Simulation summary

With HISS, we obtain for the (101) surface of BaYCo4P4 in P4/mmm (7.0 Å film) a mean density of states in a window of roughly ±0.2 eV centred on EF of 0.160 states/eV per atom.